DFT results

compound & symmetry & method & bulk elastic modulus [GPa] \\
\hline
HgHfF$_6$ & R$\bar{3}$, rhombohedral & r2SCAN meta-GGA & 11 \\